Computed values

Within PBEsol, a (110)-cut slab of CuSSc2 (film thickness ~10 Å, plane indexed on the ordered lattice, Lu replacing the outermost Sc atoms) is found to have a calculated energy band gap of 0.00 eV.
Pd8Pt4TiZr3 (I4/mmm) was studied in HSE06, where its calculated energy band gap equals 0.00 eV.
AgAlCaTl2 (F222) was studied in r2SCAN, where its calculated energy band gap equals 0.00 eV.
AlCdInO4 (Imma) was studied in SCAN+rVV10, where its calculated energy band gap equals 1.97 eV.